Computed values

| crystal | space group | system | theory | density of states within about 0.2 eV of the Fermi level [states/eV per atom] |
|---|---|---|---|---|
| LaIr₂Al₂ | I4/mmm | using the LaIr₂Ga₂ cell parameters | HSE06 hybrid DFT | 0.428 |
| Hf2CSi | P63/mmc | - | LDA (VWN) | 0.333 |